Simulation summary

Zn4Ga7Al (Amm2), on the lattice of Au4Ga7Al / DFT-LDA / density of states within about 0.4 eV of the Fermi energy: 0.349 states/eV per atom
Mo₃ReS₈ (P6̄m2), [11̄00]–[112̄0] shear strain: +4.5% / PBE+D3(BJ) / mean nearest-neighbor separation: 2.382 Å / shortest S–neighbor distance in the first coordination shell: 2.382 Å / maximum first-shell bond length around sulfur: 2.417 Å
CuAu-I ordered In₀.₅Ga₀.₅As (P4̄m2), under uniaxial strain of +3% in the [110] direction, other dimensions fixed / AM05 / lowest optical phonon frequency at Γ (imaginary shown as negative): 62.86 1/cm
Mg₂TiGeO₆ (R3) / PBE0 / computed E_gap: 5.8 eV
BaPbTi₂O₆ (Amm2), constrained to the BaPbZr₂O₆ lattice / GGA-PBE / mean nearest-neighbor separation: 2.027 Å / avg. NN distance at the Ti site (6 neighbors): 2.126 Å
Heusler VMn₂Al (Fm3̄m) / r2SCAN meta-GGA (remark: doubtful) / bulk modulus B0: 106 GPa
InGa3Al2P6 (Pm), +1.5% uniaxial strain along [010], other dimensions held / WC / computed direct band gap: 1.437 eV
AlPb2NbO6 (I4mm), Amm2 order with 100% unlike pairs / rev-vdW-DF2 (remark: doubtful: it includes the strain energy of another functional's geometry) / energy relative to the Pmm2 ordering: -16.65 meV atom⁻¹
Si₅C₃Ge₂ (R3m), biaxial ε∥ = -1%, (0001) plane / GGA-PBEsol / unit cell dimension a: 3.210 Å / c: 44.72 Å / density: 4.017 g/cc / mean nearest-neighbor separation: 1.987 Å / shortest Ge–neighbor distance in the first coordination shell: 2.304 Å / maximum first-shell bond length around germanium: 2.403 Å
CoPdSi₂ (P2₁), biaxial ε∥ = +0.5%, (001) plane / LAK / density of states within about 0.2 eV of the Fermi energy: 0.415 states/eV per atom
CoAuAl3 (P3m1), -2% uniaxial strain along [0001] / GGA-PBE / computed E_gap: 0.0 eV
NbCu₅ (R3̄c) / r2SCAN meta-GGA / mean atomic volume: 13 Å³ per atom
HfVO₄ (Cm) / PET-OMat-S (machine-learned potential) / bulk modulus B0: 137 GPa
ordered WSe₁.₅Te₀.₅ (P3m1), biaxial ε∥ = -0.5%, (0001) plane / r2SCAN meta-GGA / computed direct band gap: 1.257 eV
Nd2NiO4 (I4/mmm) / GGA-PBEsol / unit cell dimension a: 3.830 Å / c: 11.86 Å / density: 7.851 g/cc / mean nearest-neighbor separation: 2.125 Å / shortest Ni–neighbor distance in the first coordination shell: 1.915 Å / maximum first-shell bond length around nickel: 1.915 Å; vs lab value: a = 3.81, c = 12.31 Å (K2MgF4 type)
SnZn4S5 (R3m) / PET-OMat-S (machine-learned potential) / modulus of rigidity (Hill average): 29.10 GPa / VRH-averaged elastic modulus E: 75.26 GPa / ν_VRH: 0.293 / longitudinal sound speed in the polycrystalline material: 4.877 km/s / vt (polycrystal): 2.638 km/s / Debye temperature derived from elastic moduli: 315.4 K
TiCoSi (P6̄2m) / r2SCAN meta-GGA / density of states within about 0.2 eV of the Fermi energy: 0.690 states/eV per atom
MoV₃Se₈ (C2/m), biaxial ε∥ = -0.8%, (001) plane / DFT-LDA / density of states within about 0.4 eV of the Fermi energy: 0.726 states/eV per atom / spin polarization near EF: 3.95 % / largest atomic spin magnetic moment: 0.873 μ_B
NbS₂ (P3̄m1), constrained to the PtS₂ lattice / PBE+D3(BJ) / density of states within about 0.2 eV of the Fermi energy: 0.899 states/eV per atom / average Fermi velocity: 3.191 10⁵ m/s / modulus of rigidity (Hill average): 40.99 GPa / VRH-averaged elastic modulus E: 107.5 GPa / C11: 131.0 GPa / C12: 46.60 GPa
TiSi₂O₆ (C222), P2 configuration, 33% heteroatomic pairs / PBE+U / mean atomic volume: 16 Å³ per atom
Ga4As3Sb (Pmm2) / PET-OMat-S (machine-learned potential) / mean atomic volume: 25 Å³ per atom
ordered PbZr₀.₅Hf₀.₅O₃ (P4mm) / r2SCAN meta-GGA / electron effective mass: 0.33 m₀
MnFe₂Co₂Ni₇ (P4̄m2) / MACE-MPA-0 (machine-learned potential) / C44: 132.7 GPa / ν_VRH: 0.278 / longitudinal sound speed in the polycrystalline material: 6.178 km/s / vt (polycrystal): 3.424 km/s / Debye temperature derived from elastic moduli: 506.3 K
ordered Ta₀.₅Nb₀.₅N (P6̄m2), uniaxial strain ε = +4.5% along [112̄0] / PET-OMat-S (machine-learned potential) / elastic strain energy: 33.79 meV atom⁻¹ / uniaxial normal stress (compression negative): 21.31 GPa